With HSE06, we obtain for CuHgSeBr (Pmma) a calculated band gap of 1.8 eV.